DFT results

hydroxylated (0001) surface of α-Al2O3 with a bridging OH density of 15.3 nm⁻², surface O atom (bonded to 2 Al, and to Si of the adsorbate; accepting an H bond from O; 0.1 Å above the adsorbate-free surface's top heavy atom; one of 2 alike) beside the adsorbed product of the step O-H* + O-Si(OEt)3* → (O)2Si(OEt)2* + EtOH (earlier: Si(OEt)4 binds at O-H and loses OEt as EtOH), areal coverage of 0.73 per square nanometer / r2SCAN+rVV10 (remark: the product may have lower forms) / shortest bond length O-Al: 1.82 Å / longest bond length O-Al: 2.11 Å / bond length O-Si (to the adsorbate): 1.60 Å / hydrogen-bond length from H to its acceptor (accepted from O): 2.17 Å